Simulation summary

## 2H-MoSe2 (P63/mmc) with Fe on 4.17% of the Mo sites (6.7×10²⁰ cm⁻³), bulk layered crystal, periodic array of neutral dopants, at the undoped r2SCAN+rVV10 lattice, site symmetry mm2, no spin-orbit coupling
r²SCAN on r²SCAN+rVV10 geometries results
remark: not checked against measurements; another form is close in energy, and other methods may prefer it
undoped-host energy of the conduction valley 0.25 of the way from K toward H, measured from the CBM: 0.179 eV
change in the conduction valley energy at 0.25 of the K→H path relative to the band edge due to doping: -0.021 eV
undoped-host depth of the valence-band extremum at K below the valence-band edge: 0.322 eV
change on doping in the depth of the valence valley at K below the valence band edge: 0.084 eV

## 2H-WSe2 (P63/mmc) with Br on 6.25% of the Se sites (2.0×10²¹ cm⁻³), bulk layered crystal, periodic array of neutral dopants, at the undoped r2SCAN+rVV10 lattice, no spin-orbit coupling
LAK on r²SCAN+rVV10 geometries results
remark: not checked against measurements
undoped-host energy of the conduction valley 0.25 of the way from K toward H, measured from the CBM: 0.263 eV
change in the conduction valley energy at 0.25 of the K→H path relative to the band edge due to doping: 0.266 eV
undoped-host depth of the valence-band extremum at K below the valence-band edge: 0.223 eV
change on doping in the depth of the valence valley at K below the valence band edge: -0.053 eV

## 2H-WSe2 (P63/mmc) with O on 6.25% of the Se sites (2.0×10²¹ cm⁻³), bulk layered crystal, periodic array of neutral dopants, at the undoped r2SCAN+rVV10 lattice, no spin-orbit coupling
r²SCAN on r²SCAN+rVV10 geometries results
remark: not checked against measurements
undoped-host energy of the conduction valley 0.25 of the way from K toward H, measured from the CBM: 0.255 eV
change in the conduction valley energy at 0.25 of the K→H path relative to the band edge due to doping: -0.267 eV
undoped-host depth of the valence-band extremum at K below the valence-band edge: 0.224 eV
change on doping in the depth of the valence valley at K below the valence band edge: 0.229 eV